Calculated properties

(100) facet of HfF4, ligand transfer F* + SiCl4 → Cl* + SiFCl3, which hands Cl to a top Hf atom (originally bonded to 6 F; already with 1 Cl in place of as many F), periodic surface cell, 1.52 nm² in area by r2SCAN+rVV10 => Bader charge of the reacting Hf atom at the transition state 2.80 e, Bader charge of the reacting F atom at the transition state -0.83 e, Bader charge of the reacting Si atom at the transition state 3.02 e, Bader charge of the reacting Cl atom at the transition state -0.68 e
bare monoclinic HfO2(-111), etch step Cl2(g) → Cl (on 1 Hf and 1 O) + Cl (on 1 Hf), with the surface's Hf-O parted (Cl2 breaking its Cl-Cl bond), 1.31 nm² cell by r2SCAN+rVV10 (remark: the saddle covers only a later part of the step) => Bader charge of the reacting Hf atom at the transition state 2.65 e, Bader charge of the reacting O atom at the transition state -0.97 e